LAK run on AlB₄N₅ (space group I4̄m2, tetragonal), (100) biaxial strain, ε = -1.5% finished: average electron effective mass = 0.52 m₀
WC run on Nb₂Cr₂CN₂ (space group Imm2, orthorhombic) finished: electronic density of states near the Fermi level (within about 0.2 eV) = 0.549 states/eV per atom, spin polarisation of the electronic states near the Fermi level = 20.19 %, highest spin moment of any atom = 2.264 μ_B